First-principles data

Sr4Pt2Cd6Al5Ga3 (space group Fmm2) by PBEsol (remark: doubtful) → energy relative to the composition-weighted average of Sr2PtCd3Ga4 and Sr2PtCd3Al4 in their P-4m2 forms -4.236 meV atom⁻¹